{"formula": "gaseous Rh(NMe2)3", "case": "name: tris(dimethylamido)rhodium", "xc": "binary-encounter-Bethe (BEB) theory on Hartree-Fock orbitals with an ωB97M-V threshold", "remark": "not checked against measurements; Hartree-Fock's electronic state may differ from DFT's", "total electron ionization cross section at 50 eV [Å²]": 27.1, "total electron ionization cross section at 70 eV [Å²]": 28.9, "total electron ionization cross section at 100 eV [Å²]": 28.4, "total electron ionization cross section at 200 eV [Å²]": 22.9, "total electron ionization cross section at 500 eV [Å²]": 13.6, "total electron ionization cross section at 1000 eV [Å²]": 8.29}
{"formula": "amorphous InGaZnO4 of low density (5.24 g/cm³)", "case": "O atom (bonded to 2 In, 1 Ga and 1 Zn at 2.08 to 2.33 Å), defect-free, quenched sample 1", "xc": "LAK on r²SCAN geometries", "remark": "such values missed their lab check; a learned potential made the glass", "¹⁷O quadrupole coupling C_Q (eQV_zz/h) [MHz]": -3.00}
{"formula": "gaseous WF4(NHMe2)", "case": "name: (dimethylamine)tetrafluorotungsten", "xc": "ωB97M-V//ωB97X-D3(BJ)", "remark": "not checked against measurements", "IP_ad [eV]": 7.23}
{"formula": "atomic F adsorbed on amorphous SiO2 with 4.1 F per nm²", "case": "coverage 0.69 per nm²", "xc": "ωB97M-V//r²SCAN+rVV10", "remark": "not checked against measurements; one small patch, and a learned potential made the glass; the surface is metastable, as it has a lower form; a bond of the surface opens", "adsorption energy, defined as E(adsorbate/surface) − E(surface) − E(free adsorbate) [eV]": -1.45, "adsorption energy referenced to half a gas-phase F2 molecule [eV]": -0.63}
{"formula": "reaction Mo((CH3)3CN)2(N(CH3)2)2(g) + 4 O3(g) → Mo(s) + 12 CO(g) + 15 H2(g) + 2 N2(g)", "xc": "ωB97M-V with measured sublimation enthalpies", "remark": "this method missed its lab check", "ΔrH(298 K) [eV]": -19.79}
{"formula": "CH3CHOH adsorbed on Cu(111)", "xc": "rev-vdW-DF2", "net adsorbate charge (Bader partitioning of the electron density) [e]": -0.18, "ΔΦ_ads at an area of 0.9 nm² per adsorbate [eV]": -0.54, "top harmonic vibrational frequency of the adsorbed species [1/cm]": 3548}
{"formula": "adsorbed RuO4 on the aluminum-terminated (100) surface of RuAl already bearing 2.8 CH3 per square nanometer", "case": "A = 1.07 nm²", "xc": "RPBE//rev-vdW-DF2", "remark": "the same calculation in rev-vdW-DF2 missed its lab check on clean surfaces; the surface itself rearranges", "energy of adsorption (negative = exothermic) [eV]": -5.76, "ΔΔE_ads vs. clean surface (positive = weaker binding) [eV]": 0.47}
{"formula": "monoclinic CoGe", "case": "r2SCAN-relaxed structure, b < c < a", "xc": "DFT (r2SCAN)", "ρλ (constant λ, from direction-averaged σ) [×10⁻¹⁶ Ω m²]": 12.0}